Computed values

## ScTeS [Cmcm]
PBEsol+SOC results
ħΩ_p: 4.0 eV
r.m.s. band velocity at the Fermi level: 0.67 ×10⁶ m/s
electron–phonon coupling-weighted log-average phonon energy ħω_log: 14 meV
λ-weighted rms phonon frequency √⟨ω²⟩: 20 meV
electron-phonon coupling constant λ times mean square phonon energy: 130 meV²
phonon energy at 50% of the integrated e-ph coupling strength λ: 16 meV

## Ca2 Ir3 Zr1 [P6₃/mmc, No. 194]
PBEsol+SOC results
ħΩ_p: 2.6 eV
r.m.s. band velocity at the Fermi level: 0.24 ×10⁶ m/s
N(E_F) for both spins: 0.89 per eV per atom
dimensionless electron–phonon coupling (EPC) strength λ: 1.34
transport EPC parameter: 1.23
median phonon energy weighted by α_tr²F(ω)/ω: 8.2 meV

## Pd3 S2 Tl2 [R3̄m, No. 166]
PBEsol+SOC results
ħΩ_p: 2.6 eV
r.m.s. band velocity at the Fermi level: 0.35 ×10⁶ m/s
N(E_F) for both spins: 0.42 per eV per atom
dimensionless electron–phonon coupling (EPC) strength λ: 0.35
transport EPC parameter: 0.37
median phonon energy weighted by α_tr²F(ω)/ω: 9.2 meV

## Ho2 Ni1 Sn6 [Cmmm, No. 65]
r²SCAN results
ω_p (E ∥ a): 5.6 eV
plasma frequency along the b axis: 2.6 eV
c-axis plasma frequency: 4.9 eV